Calculations on N on O's site in rhombohedral LaAlO3 (R-3c) (net spin 0 μB at charge +3 and 1 μB at charge +2, in a metastable form at charge +2) with HSE (remark: it has rearranged away from the named sites; one charge is never the lowest (negative U)) yield a generalised configuration coordinate offset ΔQ between the +3 and +2 charge states of 3.32 amu^½ Å and a maximum atomic displacement between charge states +3 and +2 of 0.31 Å.

Calculations on Al,W-codoped polar orthorhombic ZrO2 (Pca2₁) with 6.25% Al and 3.12% W on the cation sites (stress-free, single Zr29Al2WO64 special quasirandom structure, collective polarization reversal through the Pbcm intermediate with oxygen crossing the cation planes) with GGA-PBEsol (remark: not checked against measurements) yield a polarisation switching barrier of 136.6 meV per formula unit, an E_reversed − E_initial (dopants fixed in place) of 7.5 meV per formula unit and a spontaneous polarisation along c, taken as half the switched charge of 78.7 μC/cm².

Calculations on an O atom (bonded to 4 In at 2.23 to 2.31 Å) in amorphous In-Ga-Zn oxide (In:Ga:Zn = 4:1:1) (defect-free, quenched sample 7) with r2SCAN with semicore states (remark: such values missed their lab check; a learned potential made the glass) yield an oxygen-17 quadrupolar coupling C_Q of -1.97 MHz.

Calculations on NO adsorbed on GaN(0001) with NH2 on 3/4 of the top Ga atoms and NH3 on the remaining 1/4 (0.95 intact molecules per nm²) with r2SCAN+rVV10 (remark: the slab has an unscreened polarization field) yield a surface deformation energy of 0.02 eV, an E(adsorbate in adsorbed geometry) − E(relaxed free adsorbate) of 0.00 eV, an interaction energy between the deformed adsorbate and the deformed surface of -0.24 eV, a nonlocal dispersion contribution to the adsorption energy of -0.09 eV, a change in zero-point energy upon adsorption of 0.02 eV and an ω_max of the adsorbate (harmonic) of 1868 1/cm.